| Compound | Case | Method | Remark | Result |
|---|---|---|---|---|
| an O vacancy with 2 N in place of 2 O beside it near the interface of amorphous HfO2 on amorphous InGa3Zn2O8 | 0.2 Å into the amorphous HfO2 from interface 1 | DFT-r2SCAN | one site in one model; one charge is only metastable; the glass itself may hold the carrier; includes a wider rearrangement of the stack; the defect moves or rebonds away from this site; the same calculation in HSE06 missed its lab check | (+3/+2) charge transition level above the VBM of amorphous InGa₃Zn₂O₈ 1.78 eV |
| near-interface Si_Ga plus H in an a-Al₂O₃/a-InGa₃Zn₂O₈ stack | depth in a-InGa₃Zn₂O₈ = 2.0 Å, relative to interface 1 | HISS | one site in one model; the glass itself may hold the carrier; the passivant doesn't stay bonded at the defect; includes a wider rearrangement of the stack; its depth differs with its charge; the same calculation in HSE06 missed its lab check | (+2/0) charge transition level above the VBM of amorphous InGa₃Zn₂O₈ 3.60 eV |